Simulation summary

compound; space group; case; theory; remark; CBM effective mass [m_e]
Ag2Cs4AsSb; Amm2, #38; -; r2SCAN meta-GGA; doubtful; 0.42
TlOsBr6; R-3m, #166; uniaxially strained by -1.5% along [11-20]; DFT (PBEsol); doubtful: the result may have an error that comes from the set-up or the analysis; 0.98
TiTeSe4O12; P-1, #2; -; r2SCAN meta-GGA; -; 1.78
Ga5ScN6; Pmm2; -; r2SCAN meta-GGA; -; 0.23
MoWS3Se; -; nanosheet, uniaxial strain of -1% in the sheet plane, transverse to the shortest primitive vector; revTPSS; -; 0.42
K2TeO4; I4/mmm; on the lattice of Rb2TeO4; r2SCAN meta-GGA; -; 0.61
SrBa2O3; C2/m, #12; C2 configuration; DFT-LDA; doubtful; 0.47
BiInCs2I6; R3, #146; -; mBEEF; -; 0.12
C7H6ClNO2; P-1, #2; at 3 gigapascals; r2SCAN meta-GGA; doubtful; 4.21
In2KCsF6; R3, #146; +2.4% biaxial strain parallel to (10-10); DFT-LDA; doubtful; 0.64
Ca3PbS4; Cmmm, #65; -; DFT (PBEsol); -; 0.47
stannite-type InMn2CuSe4; -; uniaxially strained by +1% along [110]; DFT (PBEsol); -; 0.26
YLaMgO4; Aem2, #39; -; SCAN; -; 1.13
Nb4SrBaO12; P2/m, #10; -; DFT (PBEsol); -; 0.77
C7H5BrO2; P2_1, #4; -; MS-PBEl; -; 4.23
C3H20N4O10; Fmm2, #42; -; r2SCAN+rVV10; -; 0.63
W4TeS7; R3m, #160; -; rev-vdW-DF2; -; 0.57
BeRb4AsP; R3m, #160; -; WC; -; 0.27
AlGa2In3P6; Pm, #6; [010], [100] shear strain component = +6.75%; r2SCAN meta-GGA; -; 0.20
hexachlorobenzene (C6Cl6); -; -; rVV10; -; 0.72
Pb2STe; R3m, #160; -1% biaxial strain parallel to (0001); DFT (PBEsol); doubtful: the gap is so narrow that the bands may be inverted; 0.12
SiH3F; P2_1/c, #14; [001], [010] shear strain component = +2.25%; TASK; -; 1.10
CsBiH; C2/m; -; TASK; -; 0.70
H6VO3F3; R3m; at 1.5 GPa; v2-sregTM; doubtful; 8.31
ZnAu2SiS4; I-4, #82; -; DFT (PBEsol); -; 0.12
C14H10; P2_1, #4; at 1 gigapascals; rVV10; doubtful; 2.56
MgSr2H6; P-3m1, #164; -; M06-SX; -; 0.40
SnHgSeTe; P6_3mc, #186; -; r2SCAN+rVV10; doubtful; 0.30
Ga2MgGeN4; Pmm2, #25; -; DFT-LDA; -; 0.19
Cl; Pbca, #61; at 2 gigapascals; rVV10; doubtful: it relaxed to a cell whose proportions differ from the given one's by over 8%; 1.03
Cd2PbTe3; P3m1, #156; -; GLLB-SC; -; 0.20
Cd4MgSe2Te3; R3m, #160; -; PBEsol+D3; -; 0.07